Calculated properties

When a surface Ir atom (bonded to O and 9 Ir, and to O of the adsorbate; 1.1 Å below the adsorbate-free surface's top heavy atom; one of 2 alike) beside reacted H2O2 (split into 2 × OH (on Ir)) on 0.25 ML O(fcc)/Ir(111)-(2×2) (at a coverage of 0.98/nm²) is calculated with r²SCAN on r²SCAN+rVV10 geometries (remark: other products may be lower), the ground-state partial charge on Ir from Bader analysis is 0.45 e and the final-state Bader charge of Ir, including the core-hole charge is 0.27 e.